First-principles data

crystal	symmetry	method	K0 [GPa]
HgTl2Te2	Pbam	r2SCAN+rVV10	18
Ag2Ba2Te3	C2/m	DFT (r2SCAN)	35
Nd2Ce2O7	Cmcm	DFT (r2SCAN)	155
Cu3TbTe3	R-3	DFT (r2SCAN)	53
GaPd3	Pm-3m	DFT (r2SCAN)	177
TcLi2F6	P-31m	r2SCAN+rVV10	72
Mn3Ta	Fm-3m	DFT (r2SCAN)	106
tetragonal tungsten bronze Nb5Ba3O15	-	DFT (r2SCAN)	171
MoW2	Fmmm	DFT (r2SCAN)	305
MgCaS2	R-3m	DFT (r2SCAN)	70
Fe5Ni	Cmmm	r2SCAN+rVV10	191
Be2GeSiAs4	I-4	DFT (r2SCAN)	80
CuZr4Ge	P4/mcc	DFT (r2SCAN)	119
Dy2Ho2Ir3	I213	DFT (r2SCAN)	107
MgBaO2	Pnma	DFT (r2SCAN)	76
Sc3AsTe3	I4132	DFT (r2SCAN)	50